Calculated properties

compound & space group & case & theory & energy of substitution [eV] \\
\hline
YZrN2 & R-3m, rhombohedral & substitutional Nb impurity at the Zr site, 1 out of 7 & SevenNet-l3i5 (machine-learned potential) & 1.65 \\
Ta3NbMo4 & P4/mmm & Ti substituting for Ta (site 3 of 3), 1 in 12 & r2SCAN+SOC & 0.36 \\